DFT results

Hg3Al3Sb3SO2 [Cm]
functional: HSE06 hybrid DFT
calculated minimum direct band gap: 1.109 eV